First-principles data

crystal; symmetry; theory; remark; result
monoclinic CsRbNa2Cd2O4; Cm, monoclinic; r2SCAN+D3(BJ); doubtful; hole conductivity effective mass (directional harmonic mean) 2.594 m_e
hexagonal FrScTe2; P63/mmc, hexagonal; DFT (PBEsol); -; "hole conductivity effective mass (directional harmonic mean) 0.329 m_e; Hill-averaged shear modulus GH 18.29 GPa; Hill-averaged Young's modulus 46.09 GPa; C11 50.39 GPa; C12 19.86 GPa"
AgCdAlSe3; Cm; DFT (PBEsol); doubtful: the gap is so narrow that the bands may be inverted; hole conductivity effective mass (directional harmonic mean) 0.811 m_e
CsKBi2O4; C2; DFT (PBEsol); -; "hole conductivity effective mass (directional harmonic mean) 1.807 m_e; Hill-averaged shear modulus GH 10.04 GPa; Hill-averaged Young's modulus 26.07 GPa; maximum phonon frequency at Γ (simulation cell) 538.0 1/cm; mixing energy relative to KBiO2 and CsBiO2 in the C2/c structure 23.12 meV per atom; Poisson's ratio (Hill) 0.298"